DFT results

Calculations on the reaction [C2H2N3]* + Ru(tmm)(CO)3 → [C2H2N3]Ru(tmm)(CO)2* + CO (Ru(tmm)(CO)3 = tricarbonyl(trimethylenemethane)ruthenium) at a full inhibitor layer of 1,2,4-triazole (bound by triazole + OH* → C2H2N3* + H2O; 3.4 per nm²) on non-crystalline SiO₂ with 4.1 surface OH groups per square nanometer (1.45 nm² cell, gas at 10 Pa) with transition-state theory on rev-vdW-DF2//r²SCAN+rVV10 (remark: not checked against measurements; an unconfirmed saddle; one patch of a glass that a learned potential made; the slab has a lower form; with estimated vibrations) yield an Arrhenius activation energy for reaction from the adsorbed state (250 °C) of 1.72 eV, a log10(k/s⁻¹) from the adsorbed state at 250 °C of -4.7, a log10(k_−1/s⁻¹) for the reverse step at 250 °C of 4.6 and a log10 of the reactive sticking coefficient at 250 °C of -18.4.